Mg₂CdZnSe₄ (I4̄2m), N on the Se site (N_{Se}) by HSE06 hybrid DFT → (+1/-1) defect level above the top of the valence band 0.60 eV, (+1/-1) defect level below the bottom of the conduction band 2.12 eV
Cs₂P₃(1 1 0) slab (Fmmm), Cs termination above 2 P, from the bulk band edges by HSE06 hybrid DFT → conduction band minimum below the vacuum level 1.5 eV